Computed values

formula & space group & system & theory & result & experiment \\
\hline
InGaAlAs$_{3}$ & P3m1, trigonal & - & PBE & softest optical mode frequency at q = 0 (negative if unstable) 46.29 cm^-1 & - \\
RbN2 & I4/mmm & +1.5% biaxial strain in the (100) plane & PET-OMat-S (machine-learned potential) & softest optical mode frequency at q = 0 (negative if unstable) 139.9 cm^-1 & - \\
LiZnPS$_{4}$ & I$\bar{4}$, tetragonal & biaxially strained by -1.5% in the (001) plane & PBEsol & softest optical mode frequency at q = 0 (negative if unstable) 80.61 cm^-1; ⟨ε$_{∞}$⟩ 5.076; directionally averaged long-wavelength refractive index 2.253; optical birefringence (extraordinary minus ordinary) 0.034 & - \\
In$_{2}$GaYN$_{4}$ & Pm, monoclinic & - & MACE-MPA-0 (machine-learned potential) & softest optical mode frequency at q = 0 (negative if unstable) 73.39 cm^-1 & - \\
Ge$_{3}$SSe$_{2}$ & P$\bar{3}$m1, trigonal & - & MACE-MPA-0 (machine-learned potential) & softest optical mode frequency at q = 0 (negative if unstable) -55.15 cm^-1 & - \\
marcasite-type RuSb$_{2}$ & - & biaxially strained by +1.2% in the (001) plane & PET-MAD-S 1.6+D3(BJ) (machine-learned potential) & softest optical mode frequency at q = 0 (negative if unstable) 90.80 cm^-1 & - \\
cinnabar-type HgO & - & +1.5% [1$\bar{1}$00] uniaxial strain, lateral dimensions fixed & PBE+D3(BJ) & softest optical mode frequency at q = 0 (negative if unstable) 35.58 cm^-1; ⟨ε$_{∞}$⟩ 6.022; directionally averaged long-wavelength refractive index 2.454 & unstrained HgO (montroydite, Pnma): refractive index 2.5 (at 589 nm) \\
Mg2SiO4 & P-3m1 & +3% biaxial strain in the (10-10) plane & rigid-ion Morse (force field) & softest optical mode frequency at q = 0 (negative if unstable) 86.29 cm^-1 & - \\
Al$_{2}$NP & P$\bar{6}$m2, hexagonal & - & LDA & softest optical mode frequency at q = 0 (negative if unstable) -315.4 cm^-1 & - \\
AuInGa4Se8 & F-43m & - & MACE-MPA-0 (machine-learned potential) & softest optical mode frequency at q = 0 (negative if unstable) 29.95 cm^-1 & - \\
rhombohedral LaAlO$_{3}$ & - & +1.5% strain applied along the [11$\bar{2}$0] axis & MACE-MPA-0 (machine-learned potential) & softest optical mode frequency at q = 0 (negative if unstable) 37.05 cm^-1 & - \\
In5Ga3Te8 & P3m1 & - & MACE-MPA-0+D3(BJ) (machine-learned potential) & softest optical mode frequency at q = 0 (negative if unstable) 11.54 cm^-1 & - \\